DFT results

| formula | symmetry | method | result | measured |
|---|---|---|---|---|
| YPdZn | P-62m, hexagonal | r2SCAN | ρ 7.40 g/cm³; energy relative to the most stable decomposition products 13 meV/atom; cohesive energy (E_coh) 3.99 eV/atom; D(EF) 0.73 per eV per atom | - |
| PaPb3 | Pm-3m, cubic | OFR2 | ρ 13.26 g/cm³; D(EF) 0.98 per eV per atom | - |
| W5Ge3 | I4/mcm, tetragonal | r2SCAN | ρ 15.62 g/cm³; energy relative to the most stable decomposition products 225 meV/atom; cohesive energy (E_coh) 6.21 eV/atom; D(EF) 0.50 per eV per atom | - |
| Y4InSe3 | I4/mmm, tetragonal | r2SCAN | ρ 5.74 g/cm³; energy relative to the most stable decomposition products -4 meV/atom; cohesive energy (E_coh) 5.00 eV/atom; D(EF) 0.25 per eV per atom | - |
| PdPtTe | P4/nmm, tetragonal | r2SCAN+rVV10 | ρ 12.68 g/cm³; energy relative to the most stable decomposition products 205 meV/atom; cohesive energy (E_coh) 4.41 eV/atom; D(EF) 0.67 per eV per atom | - |
| AgBSe2 | Cc | r2SCAN+rVV10 | ρ 6.13 g/cm³; energy relative to the most stable decomposition products 45 meV/atom; cohesive energy (E_coh) 3.85 eV/atom | - |
| Mg3ReH7 | P6_3/mmc, hexagonal | r2SCAN | ρ 4.16 g/cm³; energy relative to the most stable decomposition products -78 meV/atom; cohesive energy (E_coh) 2.95 eV/atom | - |
| LiPt3Be2 | P4/mmm, tetragonal | r2SCAN | ρ 14.55 g/cm³; energy relative to the most stable decomposition products 21 meV/atom; cohesive energy (E_coh) 5.12 eV/atom; D(EF) 0.14 per eV per atom | - |
| V2N | P-3m1, trigonal | r2SCAN | ρ 6.15 g/cm³; energy relative to the most stable decomposition products 59 meV/atom; cohesive energy (E_coh) 5.73 eV/atom; D(EF) 0.57 per eV per atom | V2N (P-31m): density = 5.99 g/cm³ (specific gravity) |
| CaPdF4 | I4/mcm, tetragonal | r2SCAN+rVV10 | ρ 4.66 g/cm³; energy relative to the most stable decomposition products 13 meV/atom; cohesive energy (E_coh) 4.55 eV/atom | density = 4.59 g/cm³ (KBrF4 type, pycnometry) |
| Sr5Ge2Bi | I4/mcm, tetragonal | PBEsol | ρ 4.95 g/cm³; energy relative to the most stable decomposition products -12 meV/atom; D(EF) 0.35 per eV per atom | - |
| Lu5SbTe5 | C2/m, monoclinic | r2SCAN | ρ 8.28 g/cm³; energy relative to the most stable decomposition products 5 meV/atom; cohesive energy (E_coh) 4.66 eV/atom; D(EF) 0.30 per eV per atom | - |
| Mn3SnH | Pm-3m, cubic | r2SCAN | ρ 7.28 g/cm³; energy relative to the most stable decomposition products -45 meV/atom; cohesive energy (E_coh) 3.16 eV/atom; D(EF) 0.29 per eV per atom | - |
| Sr3MgO | Pm-3m, cubic | r2SCAN | ρ 3.37 g/cm³; energy relative to the most stable decomposition products 70 meV/atom; cohesive energy (E_coh) 3.14 eV/atom; D(EF) 0.72 per eV per atom | - |
| Tl2SnTe5 | I4/mcm, tetragonal | r2SCAN+rVV10 | ρ 7.25 g/cm³; energy relative to the most stable decomposition products -1 meV/atom; cohesive energy (E_coh) 2.82 eV/atom; D(EF) 0.02 per eV per atom | density = 7.4 g/cm³ (tetragonal, X-ray density) |
| Co2O3 | Pbcn, orthorhombic | r2SCAN | ρ 6.76 g/cm³; energy relative to the most stable decomposition products 43 meV/atom; cohesive energy (E_coh) 4.88 eV/atom | Co2O3 (hexagonal): density = 5.18 g/cm³ |
| NbTe4 | P4/mcc, tetragonal | r2SCAN+rVV10 | ρ 6.80 g/cm³; energy relative to the most stable decomposition products 18 meV/atom; cohesive energy (E_coh) 3.72 eV/atom; D(EF) 0.29 per eV per atom | - |
| Hf2Pd3Zn | P-3m1, trigonal | r2SCAN | ρ 12.18 g/cm³; energy relative to the most stable decomposition products 78 meV/atom; cohesive energy (E_coh) 5.10 eV/atom; D(EF) 0.57 per eV per atom | - |
| BaBi2Ta2O9 | I4/mmm | r2SCAN | ρ 9.18 g/cm³; energy relative to the most stable decomposition products 17 meV/atom; cohesive energy (E_coh) 5.99 eV/atom | - |
| Nb5Si2As | I4/mcm, tetragonal | r2SCAN | ρ 7.62 g/cm³; energy relative to the most stable decomposition products 3 meV/atom; cohesive energy (E_coh) 6.26 eV/atom; D(EF) 0.50 per eV per atom | - |
| Cu3SiTe4 | I-42m, tetragonal | r2SCAN+rVV10 | ρ 5.99 g/cm³; energy relative to the most stable decomposition products -9 meV/atom; cohesive energy (E_coh) 3.52 eV/atom; D(EF) 0.48 per eV per atom | - |
| Cu2InAlTe4 | I-4, tetragonal | r2SCAN+rVV10 | ρ 5.70 g/cm³; energy relative to the most stable decomposition products 2 meV/atom; cohesive energy (E_coh) 3.45 eV/atom | - |
| 3R-CuAlO2 | - | r2SCAN | ρ 5.15 g/cm³; energy relative to the most stable decomposition products -28 meV/atom; cohesive energy (E_coh) 5.58 eV/atom | density = 5.104 g/cm³ (rhombohedral, X-ray) |
| Sc3MgO | Pm-3m | r2SCAN | ρ 3.24 g/cm³; energy relative to the most stable decomposition products -21 meV/atom; cohesive energy (E_coh) 4.65 eV/atom; D(EF) 0.52 per eV per atom | - |